Calculated properties

Within HSE06, Nb on Hf's site next to interstitial F in monoclinic HfO2 in P21/c (remark: Nb_Hf–F_i can rearrange into a lower defect; F_i(+1) can rearrange into a lower defect; F_i can rearrange into a lower defect) is found to have a binding energy E_b (> 0 is attractive) for Fermi level at the host's own trapped hole's level of -0.37 eV.